r2SCAN gives Pd8Bi3Te (Cm) a shortest Pd–Te distance of 2.58 Å, a shortest Pd–Bi distance of 2.75 Å and a smallest palladium–palladium separation d_min of 2.77 Å.
r2SCAN predicts that Ag5Au4Sb (P-1) has a shortest Ag–Au distance of 2.88 Å, a smallest silver–silver separation d_min of 2.92 Å and a shortest Au–Sb distance of 2.95 Å.
r2SCAN+rVV10 predicts that K4Tb3TmSe8 (R-3m) has a shortest Tm–Se distance of 2.85 Å, a shortest Tb–Se distance of 2.88 Å and a shortest K–Se distance of 3.26 Å.
r2SCAN+rVV10 gives Na2Tl3AgCl6 (C2/m) a shortest Ag–Cl distance of 2.79 Å, a shortest Na–Cl distance of 2.80 Å and a shortest Tl–Cl distance of 3.15 Å.
r2SCAN gives HfNbZn2 (P4/mmm) a shortest Hf–Zn distance of 2.85 Å and a shortest Nb–Zn distance of 2.85 Å.
r2SCAN+rVV10 predicts that Pt2IrTe6 (P-31m) has a shortest Ir–Te distance of 2.65 Å and a shortest Pt–Te distance of 2.70 Å.
r2SCAN predicts that ScCu6Au6 (Immm) has a smallest copper–copper separation d_min of 2.53 Å, a shortest Cu–Au distance of 2.64 Å and a shortest Sc–Au distance of 2.94 Å.
r2SCAN+rVV10 gives RbTlI2 (R-3m) a shortest Tl–I distance of 3.51 Å and a shortest Rb–I distance of 3.62 Å.
r2SCAN predicts that IrAg2Zn8 (Immm) has a shortest Ir–Zn distance of 2.55 Å, a smallest zinc–zinc separation d_min of 2.59 Å and a shortest Ag–Zn distance of 2.63 Å.
r2SCAN+U predicts that Ra4CaCu2O6(CO3) (Amm2) (remark: Its Cu is formally divalent, but has no moment here. Opposed spins weren't tried, and may lie lower and have a far wider gap, so this state and its values may be false) has a shortest C–O distance of 1.29 Å, a shortest Cu–O distance of 1.82 Å, a shortest Ca–O distance of 2.25 Å and a shortest Ra–O distance of 2.83 Å.
r2SCAN predicts that VRh2Ir8 (C2/m) has a smallest iridium–iridium separation d_min of 2.64 Å, a shortest V–Ir distance of 2.67 Å and a shortest Rh–Ir distance of 2.70 Å.
r2SCAN gives Cr7Te8 (C2/m) a shortest Cr–Te distance of 2.78 Å.
r2SCAN+rVV10 predicts that Na2PtBr4 (I4/mmm) has a shortest Pt–Br distance of 2.44 Å and a shortest Na–Br distance of 3.16 Å.
r2SCAN+rVV10 predicts that Rb5ClF4 (C2/m) has a shortest Rb–F distance of 2.75 Å and a shortest Rb–Cl distance of 3.09 Å.
r2SCAN+U predicts that Na2Mn(CO3)2 (R-3) has a shortest C–O distance of 1.29 Å, a shortest Mn–O distance of 2.18 Å and a shortest Na–O distance of 2.32 Å.
r2SCAN predicts that Sr2Ir3AgSb4 (P-4m2) has a shortest Ir–Sb distance of 2.61 Å, a shortest Ag–Sb distance of 2.74 Å and a shortest Sr–Sb distance of 3.51 Å.
r2SCAN+U gives KAg2UCl8 (P-1) a shortest Ag–Cl distance of 2.49 Å, a shortest U–Cl distance of 2.52 Å and a shortest K–Cl distance of 3.06 Å.
r2SCAN+U gives U(PO4)(OH) (Cmce) a shortest H–O distance of 0.97 Å, a shortest P–O distance of 1.51 Å and a shortest U–O distance of 2.26 Å.
r2SCAN gives EuZnPH (P63mc) a shortest Zn–H distance of 1.70 Å, a shortest Zn–P distance of 2.42 Å and a shortest Eu–H distance of 2.46 Å.
r2SCAN gives BaBiTeO6 (P312) a shortest Te–O distance of 1.94 Å, a shortest Bi–O distance of 2.24 Å and a shortest Ba–O distance of 2.73 Å.
r2SCAN gives In8Ga3Bi2 (C2/m) a smallest gallium–gallium separation d_min of 2.67 Å, a shortest In–Ga distance of 2.93 Å and a shortest In–Bi distance of 3.14 Å.
r2SCAN gives CuAu5Al (Cmcm) a shortest Cu–Au distance of 2.56 Å and a shortest Au–Al distance of 2.61 Å.
r2SCAN+rVV10 predicts that Sr3LaSb3 (Cc) has a shortest La–Sb distance of 3.22 Å and a shortest Sr–Sb distance of 3.28 Å.
r2SCAN+U predicts that MgCoRuO6 (P-31c) has a shortest Co–O distance of 1.87 Å, a shortest Ru–O distance of 1.89 Å and a shortest Mg–O distance of 2.10 Å.